Simulation summary

Task: estimate the r²SCAN on r²SCAN+rVV10 geometries result for reacted XeF2 (split into Xe (with no bond to the surface), F (on Ru) and HF (with H from the slab, with no bond to the surface)) on Ru(0001) surface with a monolayer of hydrogen adsorbed at fcc hollow sites (adsorbate coverage of 0.99 per nm²) (remark: other products may be lower).
Answer: work function with the adsorbate 5.69 eV